First-principles data

## lutetium(III) selenide (Lu2Se3) (P21/m)
r2SCAN+SOC results
computed smallest direct gap: 1.206 eV

## Ru3PtAl4 (Pmmm)
optB86b-vdW results
density of states within about 0.2 eV of the Fermi level: 0.542 states/eV per atom

## TiSnS3Te (P3m1)
SCAN+rVV10 results
energy of formation: -0.81 eV/atom

## Ag2CdGeTe2Se2 (C2), -0.75% (100) biaxial strain
r²SCAN results
energy relative to the unstrained cell: 0.440 meV/atom
mean in-plane stress, positive in tension: -0.324 GPa

## In2CO (R-3m)
MACE-MPA-0 (machine-learned potential) results
shear modulus (Hill average): 26.30 GPa
Young's modulus (Hill average): 73.31 GPa
elastic constant C11: 159.8 GPa
elastic constant C12: 92.51 GPa
elastic constant C13: 78.78 GPa
elastic constant C33: 219.6 GPa

## Ge7STe6 (R-3m), cell parameters taken from Sn7STe6
HSE results
computed band gap: 1.05 eV

## KAgZrF6 (P312), at 5 GPa
SCAN+rVV10 results
computed band gap: 3.39 eV

## wurtzite cadmium selenide, -1% (11-20) biaxial strain
r²SCAN results
lattice constant a: 4.324 Å
lattice constant c: 7.014 Å
density: 5.539 g/cm³
mean distance to the nearest neighbour: 2.648 Å
shortest distance from Se to its first shell of neighbours: 2.648 Å
longest distance from Se to its first shell of neighbours: 2.653 Å
lab value: unstrained CdSe (P63mc): density 5.66 g/cm³; unstrained CdSe (wurtzite, P63mc): a = 4.298, c = 7.016 Å